Calculated properties

DFT (PBEsol) gives monoclinic CoAl5 intermetallic (space group P2/m) (remark: without LO-TO splitting) a highest zone-center phonon of 414 cm⁻¹.